Simulation summary

* P-for-Sc substitution at the Σ3 (112)[1-10] STGB of L1_2 Al3Sc, solute concentration at the boundary of 1 atom/1.64 nm²: DFT-PBEsol (remark: not checked against measurements; the solute relaxes over 1 Å off that site) E_seg at the most stable segregation site, relative to a substitutional site in bulk Al3Sc (negative if bound) -1.98 eV
* S substituting for Sc at the coincidence interface of Al3Sc(111) with Ti-terminated TiN(111), one solute atom per 0.87 nm², matched at 1:4 surface cells, rotated by 0°, TiN strained by -3.4% and -3.4%: RPBE (remark: not checked against measurements; an idealized interface, with no sites tried inside the TiN) E_seg at the most stable segregation site, relative to a substitutional site in bulk Al3Sc (negative if bound) -2.03 eV
* Ti replacing Al at the coincidence interface of Al3Sc(111) with O-terminated α-quartz SiO2(0001), interfacial solute density of one atom per 0.87 nm², 3:4 surface cells in coincidence at 30°, SiO2 side strained by 1.7% and 1.7%: DFT-r2SCAN (remark: not checked against measurements; an idealized interface, with no sites tried inside the SiO2; the partner has distorted; a lower structure may exist) E_seg at the most stable segregation site, relative to a substitutional site in bulk Al3Sc (negative if bound) -0.65 eV
* Si substituting for Al at the coincidence interface of Al3Sc(111) with N-terminated WC-type TaN(0001), one solute atom per 0.87 nm², matched at 1:4 surface cells, rotated by 0°, TaN strained by -1.6% and -1.6%: DFT-PBEsol (remark: not checked against measurements; an idealized interface, with no sites tried inside the TaN) E_seg at the most stable segregation site, relative to a substitutional site in bulk Al3Sc (negative if bound) -0.10 eV